1. tetragonal RhPd₄Cu₅ in P4/mmm, neutral Cu vacancy (V_{Cu}) (site 2 of 3), 40-site supercell, all Δμ = 0 relative to the elemental phases: r2SCAN defect formation energy 1.22 eV
2. tetragonal Pt₉Pd₂Au in P4/mmm, neutral Pt vacancy (V_{Pt}) (site 2 of 4), 24-site supercell, all Δμ = 0 relative to the elemental phases: LDA (remark: doubtful: it includes the strain energy of another functional's geometry) defect formation energy 1.76 eV
3. Rb2MgFeH6 in P-3m1, neutral H vacancy, 60-atom cell, from the pure elements: HSE06 defect formation energy 1.44 eV
4. orthorhombic CaNiGa₄ in Pmma, neutral Ca self-interstitial (Caᵢ), 24-site supercell, all Δμ = 0 relative to the elemental phases: PBEsol (remark: doubtful) defect formation energy 3.23 eV
5. monoclinic CdSnO₂ in Pm, neutral O vacancy (V_{O}) (site 6 of 6), 24-site supercell, all Δμ = 0 relative to the elemental phases: vdW-DF2 defect formation energy 3.23 eV
6. tetragonal YGe₂TaO₈ in I-4, neutral O vacancy (V_{O}) (site 1 of 2), 24-site supercell, all Δμ = 0 relative to the elemental phases: HSE06 defect formation energy 3.86 eV
7. trigonal TaPt₃Se₈ in P-3m1, neutral Pt vacancy (V_{Pt}) (site 1 of 2), 36-site supercell, all Δμ = 0 relative to the elemental phases: MS1 (remark: doubtful: it includes the strain energy of another functional's geometry) defect formation energy 3.66 eV
8. LaFeRuGe2 in I-4m2, neutral C interstitial, 25-atom cell, from the pure elements: r2SCAN (remark: doubtful: the cells may be in different spin or electronic states, so their differences needn't come from the stated change) defect formation energy 1.42 eV